{"formula": "a-InGaZnO4 at a low density of 4.75 g/cm³", "case": "O atom (bonded to 2 In and 1 Zn; 2.67 Å from the defect) at interstitial H (charge -1; as a hydroxyl; nearest metals Zn at 2.6 Å, In at 2.7 Å, Ga at 2.7 Å, Zn at 2.8 Å and Ga at 2.9 Å)", "xc": "HSE06 on r²SCAN geometries", "remark": "such values missed their lab check; a learned potential made the glass; metals trap two of the electrons, and in HSE06 such forms are almost never as stable as charge +1; includes a lasting rearrangement of the glass", "quadrupole coupling C_Q of ¹⁷O [MHz]": 5.59}